First-principles data

compound; case; functional; remark; energy relative to AbA Bc stacking [meV per unit cell]; interlayer spacing between the facing atomic planes [Å]
parallel bilayer of boron phosphide on WS2 midway between AbA Bc and AbA Ca stacking; sites lettered from the bottom, anions in capitals, strained to a common lattice; rev-vdW-DF2; "not checked against measurements; sensitive to the choice of valence shells"; 27.59; 3.461